Computed values

harmonic transition-state theory on r2SCAN+rVV10//rev-vdW-DF2 gives the reaction CH3CH(CH3)OH* → CH3C(CH3)OH* + H* on Rh(111) precovered with 2.5 Me-amd per nm² (1.57 nm² cell, Me-amd: N,N'-dimethylacetamidinate) (remark: the same calculation in rev-vdW-DF2 missed its lab check on clean surfaces' barriers; the slab's lower magnetic state isn't used; may be too fast, as any rise to the separated fragments isn't counted) a log10 of the forward rate constant in s⁻¹ (200 °C) of 3.7, a log10 of the forward rate constant in s⁻¹ (300 °C) of 5.3 and a log10 of the forward rate constant in s⁻¹ (400 °C) of 6.4.
harmonic transition-state theory on optB88-vdW//rev-vdW-DF2 gives the reaction CoCp(CO)2* → Co(cyclo[CCHCHCHCH])(CO)2* + H* on Co/Si-terminated CoSi(100) precovered with 6.4 Cl per nm² (surface cell area 1.56 nm²) (remark: the same calculation in rev-vdW-DF2 missed its lab check on clean surfaces' barriers; the surface itself rearranges; the layer rearranges into a higher form than its reference, and a lower one may exist; may be too fast, as any rise to the separated fragments isn't counted) a log10 of the forward rate constant in s⁻¹ (200 °C) of 3.7, a log10 of the forward rate constant in s⁻¹ (300 °C) of 5.3 and a log10 of the forward rate constant in s⁻¹ (400 °C) of 6.4.
harmonic transition-state theory on optB88-vdW//rev-vdW-DF2 predicts that the reaction Ru(acac)2(CO)2* → Ru(CH3C(O)CC(CH3)O)(acac)(CO)2* + H* on Al-terminated RuAl(100) precovered with 4.3 C2H5 per nm² (1.61 nm² cell, acac: acetylacetonate) (remark: the same calculation in rev-vdW-DF2 missed its lab check on clean surfaces' barriers; may be too fast, as any rise to the separated fragments isn't counted) has a log10 of the forward rate constant in s⁻¹ (200 °C) of 9.6, a log10 of the forward rate constant in s⁻¹ (300 °C) of 10.2 and a log10 of the forward rate constant in s⁻¹ (400 °C) of 10.7.
harmonic transition-state theory on r2SCAN+rVV10//rev-vdW-DF2 gives Al(N(CH3)2)(C2H5)2* ⟶ Al(C2H5)2* + N(CH3)2* over the Al termination of D023-type ZrAl3(110) (remark: the same calculation in rev-vdW-DF2 missed its lab check on barriers; a stray imaginary mode, so a lower structure may lie near; a reactant or product has no intact minimum; further bonds break past the saddle) a log10 of the forward rate constant in s⁻¹ (200 °C) of 6.9, a log10 of the forward rate constant in s⁻¹ (300 °C) of 8.1, a log10 of the forward rate constant in s⁻¹ (400 °C) of 9.0 and a log10 of the reaction probability per collision from the gas (300 °C) of 0.0.
harmonic transition-state theory on RPBE//rev-vdW-DF2 gives splitting of chemisorbed SiF2N(CH3)2 into adsorbed SiFN(CH3)2 and a fluorine adatom on Si-terminated Mo5Si3(110) a log10 of the forward rate constant in s⁻¹ (200 °C) of 9.1, a log10 of the forward rate constant in s⁻¹ (300 °C) of 10.0, a log10 of the forward rate constant in s⁻¹ (400 °C) of 10.7 and a log10 of the backward rate constant in s⁻¹ (300 °C, per site at unit coverages) of 9.1.
harmonic transition-state theory on rev-vdW-DF2 gives the H-elimination step BH2N(C(CH3)(NCH3))(CH3)(ad) → BHN(C(CH3)(NCH3))(CH3)(ad) + H(ad) on Ni(111) (remark: this method missed its lab check on barriers; a lower, chelated state may have been missed) a log10 of the forward rate constant in s⁻¹ (200 °C) of 12.2, a log10 of the forward rate constant in s⁻¹ (300 °C) of 12.5 and a log10 of the forward rate constant in s⁻¹ (400 °C) of 12.7.
harmonic transition-state theory on RPBE//rev-vdW-DF2 predicts that H–H bond cleavage (H2* → 2 H*) on Ir(111) at a Cp precoverage of 1.2 per nm² (surface cell area 1.61 nm²) (remark: the saddle is mainly another motion than the bond's breaking) has a log10 of the forward rate constant in s⁻¹ (200 °C) of 10.5, a log10 of the forward rate constant in s⁻¹ (300 °C) of 10.9, a log10 of the forward rate constant in s⁻¹ (400 °C) of 11.2, a log10 of the backward rate constant in s⁻¹ (300 °C, per site at unit coverages) of 6.6 and a log10 of the reaction probability per collision from the gas (300 °C, if the layer doesn't block it) of -2.2.
harmonic transition-state theory on optB88-vdW//rev-vdW-DF2 predicts that the reaction Sc(Me-amd)3* → Sc(Me-amd)2* + Me-amd* on Al/Sc-terminated Al3Sc(111) precovered with 2.0 Me-amd per nm² (2.03 nm² cell, Me-amd: N,N'-dimethylacetamidinate) (remark: the same calculation in rev-vdW-DF2 missed its lab check on clean surfaces' barriers; the layer rearranges into a higher form than its reference, and a lower one may exist; may be too fast, as any rise to the separated fragments isn't counted) has a log10 of the forward rate constant in s⁻¹ (200 °C) of -1.3, a log10 of the forward rate constant in s⁻¹ (300 °C) of 0.4 and a log10 of the forward rate constant in s⁻¹ (400 °C) of 1.6.
harmonic transition-state theory on optB88-vdW//rev-vdW-DF2 gives the reaction C2H2* → CHC* + H* on Si/Ti-terminated C54-TiSi2(131) (axes a < b < c) (remark: the same calculation in rev-vdW-DF2 missed its lab check on barriers) a log10 of the forward rate constant in s⁻¹ (200 °C) of 0.5, a log10 of the forward rate constant in s⁻¹ (300 °C) of 2.8, a log10 of the forward rate constant in s⁻¹ (400 °C) of 4.5, a log10 of the backward rate constant in s⁻¹ (300 °C, per site at unit coverages) of 6.6 and a log10 of the reaction probability per collision from the gas (300 °C) of 0.0.
harmonic transition-state theory on optB88-vdW//rev-vdW-DF2 predicts that the reaction Ru(chd)(CO)3* + O* → Ru(cyclo[CH2CHCHCHCHCH])(CO)3* + OH* on Ru(10-15) (chd: 1,3-cyclohexadiene) (remark: the same calculation in rev-vdW-DF2 missed its lab check on barriers; the barrier may be far too high, as the path may not begin at the reactant's lowest pose) has a log10 of the forward rate constant in s⁻¹ (200 °C, per site at unit coverages) of -6.7, a log10 of the forward rate constant in s⁻¹ (300 °C, per site at unit coverages) of -3.4 and a log10 of the forward rate constant in s⁻¹ (400 °C, per site at unit coverages) of -1.1.
harmonic transition-state theory on r2SCAN+rVV10//rev-vdW-DF2 predicts that the reaction Ni(CH2CHCH2)(Cp)* → Ni(cyclo[CCHCHCHCH])(CH2CHCH2)* + H* on Al/Ni-terminated NiAl(110) precovered with 10.7 H per nm² (surface cell area 0.94 nm²) (remark: the same calculation in rev-vdW-DF2 missed its lab check on clean surfaces' barriers; may be too fast, as any rise to the separated fragments isn't counted) has a log10 of the forward rate constant in s⁻¹ (200 °C) of 1.4, a log10 of the forward rate constant in s⁻¹ (300 °C) of 3.3, a log10 of the forward rate constant in s⁻¹ (400 °C) of 4.6 and a log10 of the reaction probability per collision from the gas (300 °C, if the layer doesn't block it) of -8.5.
harmonic transition-state theory on rev-vdW-DF2 predicts that the dissociation of Si(CH3)2(OC(CH3)(CHC(CH3)(O)))* into Si(CH3)(OC(CH3)(CHC(CH3)(O)))* and CH3* on Cu(111) (remark: this method missed its lab check on barriers) has a log10 of the forward rate constant in s⁻¹ (200 °C) of 1.2, a log10 of the forward rate constant in s⁻¹ (300 °C) of 3.3, a log10 of the forward rate constant in s⁻¹ (400 °C) of 4.8 and a log10 of the backward rate constant in s⁻¹ (300 °C, per site at unit coverages) of 9.5.
harmonic transition-state theory on RPBE//rev-vdW-DF2 gives the reaction Ni(CH2CHCH2)2* → Ni(CH2CHCH2)(CH2CHCH)* + H* on Si-terminated NiSi2(111) precovered with 7.8 Cl per nm² (1.15 nm² cell) (remark: it may split as it lands; the surface itself rearranges; the layer rearranges into a higher form than its reference, and a lower one may exist; may be too fast, as any rise to the separated fragments isn't counted) a log10 of the forward rate constant in s⁻¹ (200 °C) of -21.5, a log10 of the forward rate constant in s⁻¹ (300 °C) of -15.6 and a log10 of the forward rate constant in s⁻¹ (400 °C) of -11.5.
harmonic transition-state theory on optB88-vdW//rev-vdW-DF2 predicts that the elementary step SiCl2CH3* → CH3* + SiCl2* over Mo/Si-terminated MoSi2(110) (tetragonal phase) (remark: the same calculation in rev-vdW-DF2 missed its lab check on barriers) has a log10 of the forward rate constant in s⁻¹ (200 °C) of -2.1, a log10 of the forward rate constant in s⁻¹ (300 °C) of 0.5, a log10 of the forward rate constant in s⁻¹ (400 °C) of 2.4 and a log10 of the backward rate constant in s⁻¹ (300 °C, per site at unit coverages) of 6.7.
harmonic transition-state theory on RPBE//rev-vdW-DF2 predicts that the reaction Ti(CH3)Cl3* + H* → Ti(CH3)Cl2* + HCl* on Al-terminated Al3Ti(110) (remark: DFT didn't follow the whole path) has a log10 of the forward rate constant in s⁻¹ (200 °C, per site at unit coverages) of -3.3, a log10 of the forward rate constant in s⁻¹ (300 °C, per site at unit coverages) of -0.2, a log10 of the forward rate constant in s⁻¹ (400 °C, per site at unit coverages) of 1.9 and a log10 of the backward rate constant in s⁻¹ (300 °C, per site at unit coverages) of 8.8.
harmonic transition-state theory on rev-vdW-DF2 predicts that the AlHI* → AlI* + H* step on a θ-CuAl2(101) slab with mixed Al/Cu termination (remark: this method missed its lab check on barriers; the saddle has no imaginary mode on a rigid slab) has a log10 of the forward rate constant in s⁻¹ (200 °C) of 9.8, a log10 of the forward rate constant in s⁻¹ (300 °C) of 10.3, a log10 of the forward rate constant in s⁻¹ (400 °C) of 10.6 and a log10 of the backward rate constant in s⁻¹ (300 °C, per site at unit coverages) of 8.6.